First-principles data

compound & case & functional & remark & result \\
\hline
surface step Al(CH$_{3}$)$_{2}$Cl(ads) → Al(CH$_{3}$)Cl(ads) + CH$_{3}$(ads) on Al/Ni-terminated NiAl(110) with a preadsorbed acac coverage of 2.4 nm⁻² & 1.64 nm² cell, acac: acetylacetonate & harmonic transition-state theory on optB88-vdW//rev-vdW-DF2 & the same calculation in rev-vdW-DF2 missed its lab check on clean surfaces' barriers; the saddle has no imaginary mode on a rigid slab; may be too fast, as any rise to the separated fragments isn't counted & lg(k$_{fwd}$/s⁻¹) at 200 °C 6.6; lg(k$_{fwd}$/s⁻¹) at 300 °C 7.6; lg(k$_{fwd}$/s⁻¹) at 400 °C 8.3; log10 of the reactive sticking coefficient at 300 °C, neglecting site blocking by the layer -0.5 \\
the reaction Ir(MeCp)(chd)* + H* → Ir(chd)* + MeCpH* on Ir(211) precovered with 5.5 H per nm² & 1.82 nm² cell, MeCpH: 1-methylcyclopentadiene, chd: 1,3-cyclohexadiene & harmonic transition-state theory on r2SCAN+rVV10//rev-vdW-DF2 & the same calculation in rev-vdW-DF2 missed its lab check on clean surfaces' barriers; an adsorbate's ring lies on the surface, and has nearly left its metal; the barrier may be too low, as DFT didn't follow the whole path; a lower path may have been missed; may be too fast, as any rise to the separated fragments isn't counted & log10 of the forward rate constant in s⁻¹ at 200 °C, per site at unit coverages 6.2; log10 of the forward rate constant in s⁻¹ at 300 °C, per site at unit coverages 7.5; log10 of the forward rate constant in s⁻¹ at 400 °C, per site at unit coverages 8.4 \\
elementary step CH$_{2}$CNHCH* + * → CH$_{2}$CNHC* + H* on Ni(111) & - & harmonic transition-state theory on r2SCAN+rVV10//rev-vdW-DF2 & the same calculation in rev-vdW-DF2 missed its lab check on barriers & lg(k$_{fwd}$/s⁻¹) at 200 °C 5.6; lg(k$_{fwd}$/s⁻¹) at 300 °C 7.0; lg(k$_{fwd}$/s⁻¹) at 400 °C 7.9; log10 of the backward rate constant in site⁻¹ s⁻¹ at 300 °C and unit coverages 7.6 \\
the reaction Si2Cl6* → SiCl2SiCl3* + Cl* on Si-terminated C54-TiSi2(111) precovered with 13.2 F per nm² & 1.36 nm² cell & harmonic transition-state theory on optB88-vdW//rev-vdW-DF2 & the same calculation in rev-vdW-DF2 missed its lab check on clean surfaces' barriers; the surface itself rearranges; the layer rearranges into a lower form than its reference; the layer has a lower arrangement that the search missed; counts from the reactant's rearranged layer; the top may be too high, as its layer is in a higher form than the reactant's; the search may have missed a lower arrangement of the layer; may include a further rebuilding of the surface; the layer is metastable; the barrier may be too low, as DFT didn't follow the whole path; may be too fast, as any rise to the separated fragments isn't counted & lg(k$_{fwd}$/s⁻¹) at 200 °C 0.2; lg(k$_{fwd}$/s⁻¹) at 300 °C 2.4; lg(k$_{fwd}$/s⁻¹) at 400 °C 4.1 \\
the reaction HfCpNCl2* → HfCpCl2* + N* on Hf/N-terminated HfN(100) & - & harmonic transition-state theory on r2SCAN+rVV10//rev-vdW-DF2 & the same calculation in rev-vdW-DF2 missed its lab check on barriers; the saddle has no imaginary mode on a rigid slab & lg(k$_{fwd}$/s⁻¹) at 200 °C -9.7; lg(k$_{fwd}$/s⁻¹) at 300 °C -5.8; lg(k$_{fwd}$/s⁻¹) at 400 °C -3.1; log10 of the backward rate constant in site⁻¹ s⁻¹ at 300 °C and unit coverages 10.0 \\
ligand loss from Mo(acac)(CH$_{3}$C(O)CHC(CH$_{2}$)O)* to give Mo(acac)* and CH$_{3}$C(O)CHC(CH$_{2}$)O* on Mo(111) & acac: acetylacetonate & harmonic transition-state theory on optB88-vdW//rev-vdW-DF2 & the same calculation in rev-vdW-DF2 missed its lab check on barriers; close to its periodic image, so may depend on the cell's size; the barrier may be far too high, as the path may not begin at the reactant's lowest pose & lg(k$_{fwd}$/s⁻¹) at 200 °C 6.9; lg(k$_{fwd}$/s⁻¹) at 300 °C 8.0; lg(k$_{fwd}$/s⁻¹) at 400 °C 8.8; log10 of the backward rate constant in site⁻¹ s⁻¹ at 300 °C and unit coverages 5.4 \\
reaction Al(C$_{2}$H$_{5}$)Cl* → AlCl* + C$_{2}$H$_{5}$* on Al/Cu-terminated θ-CuAl$_{2}$(101) & - & harmonic transition-state theory on RPBE//rev-vdW-DF2 & - & lg(k$_{fwd}$/s⁻¹) at 200 °C 3.2; lg(k$_{fwd}$/s⁻¹) at 300 °C 4.8; lg(k$_{fwd}$/s⁻¹) at 400 °C 6.0; log10 of the backward rate constant in site⁻¹ s⁻¹ at 300 °C and unit coverages 4.3 \\
the reaction Rh(cyclo[CH2CH2CHCHCH2CHCHCH])(EtCp)* → Rh(EtCp)* + cyclo[CH2CH2CHCHCH2CHCHCH]* on Rh(111) & - & harmonic transition-state theory on r2SCAN+rVV10//rev-vdW-DF2 & the same calculation in rev-vdW-DF2 missed its lab check on barriers; an adsorbate's ring lies on the surface, and has nearly left its metal; DFT didn't follow the whole path; the slab's lower magnetic state isn't used & lg(k$_{fwd}$/s⁻¹) at 200 °C 1.8; lg(k$_{fwd}$/s⁻¹) at 300 °C 3.7; lg(k$_{fwd}$/s⁻¹) at 400 °C 5.1 \\
reaction H2O* + O* → 2 OH* on Ru/Si-terminated CsCl-type RuSi(110) precovered with 14.4 Si per nm² & supercell area of 0.97 nm² & harmonic transition-state theory on optB88-vdW//rev-vdW-DF2 & the same calculation in rev-vdW-DF2 missed its lab check on clean surfaces' barriers; the surface itself rearranges & log10 of the forward rate constant in s⁻¹ at 200 °C, per site at unit coverages 6.6; log10 of the forward rate constant in s⁻¹ at 300 °C, per site at unit coverages 7.1; log10 of the forward rate constant in s⁻¹ at 400 °C, per site at unit coverages 7.5 \\
the reaction HF* → F* + H* on Si-terminated PtSi(011) (axes b < a < c) precovered with 5.7 F per nm² & 1.58 nm² cell & harmonic transition-state theory on optB88-vdW//rev-vdW-DF2 & the same calculation in rev-vdW-DF2 missed its lab check on clean surfaces' barriers; the surface itself rearranges; the layer rearranges into a lower form than its reference; counts from the reactant's rearranged layer; the top may be too high, as its layer is in a higher form than the reactant's & lg(k$_{fwd}$/s⁻¹) at 200 °C 0.6; lg(k$_{fwd}$/s⁻¹) at 300 °C 2.6; lg(k$_{fwd}$/s⁻¹) at 400 °C 3.9 \\
surface reaction CH$_{3}$NC(CH$_{3}$)NCH$_{2}$(a) → CH$_{3}$NC(CH$_{3}$)N(a) + CH$_{2}$(a) on (Sc,Si)-terminated ScSi(010) in the c < a < b axis convention & - & harmonic transition-state theory on rev-vdW-DF2 & this method missed its lab check on barriers & lg(k$_{fwd}$/s⁻¹) at 200 °C 0.5; lg(k$_{fwd}$/s⁻¹) at 300 °C 2.9; lg(k$_{fwd}$/s⁻¹) at 400 °C 4.5; log10 of the backward rate constant in site⁻¹ s⁻¹ at 300 °C and unit coverages 0.2; common logarithm of the reaction probability per molecule striking the surface from the gas at 300 °C 0.0 \\
reaction CO* → C* + O* on Si-terminated Mo3Si(110) precovered with 3.0 CO per nm² & supercell area of 1.35 nm² & harmonic transition-state theory on r2SCAN+rVV10//rev-vdW-DF2 & the same calculation in rev-vdW-DF2 missed its lab check on clean surfaces' barriers & lg(k$_{fwd}$/s⁻¹) at 200 °C -7.9; lg(k$_{fwd}$/s⁻¹) at 300 °C -4.5; lg(k$_{fwd}$/s⁻¹) at 400 °C -2.0; log10 of the backward rate constant in site⁻¹ s⁻¹ at 300 °C and unit coverages 0.7 \\
elementary step CH$_{3}$CHCHC(CH$_{3}$)O* → CH$_{3}$CCHC(CH$_{3}$)O* + H* on the Al/Cu-terminated η2-CuAl(001) surface, with cell axes ordered b < c < a & - & harmonic transition-state theory on RPBE//rev-vdW-DF2 & - & lg(k$_{fwd}$/s⁻¹) at 200 °C 1.1; lg(k$_{fwd}$/s⁻¹) at 300 °C 3.4; lg(k$_{fwd}$/s⁻¹) at 400 °C 4.9; log10 of the backward rate constant in site⁻¹ s⁻¹ at 300 °C and unit coverages 10.6; common logarithm of the reaction probability per molecule striking the surface from the gas at 300 °C -2.1 \\
reaction Sc(MeCp)3* → Sc(MeCp)2* + (MeCp)* on Al/Sc-terminated Al3Sc(111) precovered with 6.9 CH3 per nm² & supercell area of 2.03 nm² & harmonic transition-state theory on RPBE//rev-vdW-DF2 & only an estimate, as no saddle converged; may be too fast, as any rise to the separated fragments isn't counted; the reactant is unbound in this method, so this means little & lg(k$_{fwd}$/s⁻¹) at 200 °C -18.2; lg(k$_{fwd}$/s⁻¹) at 300 °C -12.9; lg(k$_{fwd}$/s⁻¹) at 400 °C -9.1 \\
reaction Mo(Cp)* → Mo(cyclo[CCHCHCHCH])* + H* on Si-terminated Mo5Si3(110) & - & harmonic transition-state theory on optB88-vdW//rev-vdW-DF2 & the same calculation in rev-vdW-DF2 missed its lab check on barriers & lg(k$_{fwd}$/s⁻¹) at 200 °C -2.8; lg(k$_{fwd}$/s⁻¹) at 300 °C -0.2; lg(k$_{fwd}$/s⁻¹) at 400 °C 1.7; log10 of the backward rate constant in site⁻¹ s⁻¹ at 300 °C and unit coverages 5.1 \\
the reaction Mo(N(CH3)2)4* → Mo(N(CH3)2)3* + N(CH3)2* on Mo/Si-terminated tetragonal MoSi2(110) & - & harmonic transition-state theory on r2SCAN+rVV10//rev-vdW-DF2 & the same calculation in rev-vdW-DF2 missed its lab check on barriers & lg(k$_{fwd}$/s⁻¹) at 200 °C 2.8; lg(k$_{fwd}$/s⁻¹) at 300 °C 5.0; lg(k$_{fwd}$/s⁻¹) at 400 °C 6.6; log10 of the backward rate constant in site⁻¹ s⁻¹ at 300 °C and unit coverages -1.9; common logarithm of the reaction probability per molecule striking the surface from the gas at 300 °C 0.0 \\